Calculated properties

| crystal | case | functional | remark | vertical charge transition level above the Si₀.₇₅Ge₀.₂₅ VBM (charge 0 → -1) [eV] | relaxation energy after the vertical transition from charge 0 to -1 [eV] | vertical charge transition level above the Si₀.₇₅Ge₀.₂₅ VBM (charge -1 → 0) [eV] | relaxation energy after the vertical transition from charge -1 to 0 [eV] | configuration coordinate displacement ΔQ for the 0/-1 transition [amu^½ Å] |
|---|---|---|---|---|---|---|---|---|
| near-interface Si vacancy, HfO₂/SiO₂ on (001) Si₀.₇₅Ge₀.₂₅ strained to the Si lattice | 7.3 Å into the Si0.75Ge0.25 from interface 4, the lower (001) face of Si0.75Ge0.25 against SiO2, at a site bonded to 1 Ge + 3 Si | DFT-HSE06 | one site in one model; a nearby site is lower; a lower state of another sort isn't counted; includes a wider rearrangement of the stack; not converged with the cell's size; this method missed its lab check | 0.56 | 0.27 | 0.11 | 0.18 | 4.3 |
| silicon vacancy (V_Si) near the interface of SiO₂ with (110)-oriented Si₀.₇₅Ge₀.₂₅ coherently strained to silicon | 2.6 Å into the Si0.75Ge0.25 from interface 2, at a site bonded to 2 Ge + 2 Si | DFT-HSE06 | one site in one model; includes a wider rearrangement of the stack; this method missed its lab check; includes rebonding | 0.79 | 0.26 | 0.21 | 0.32 | 11.9 |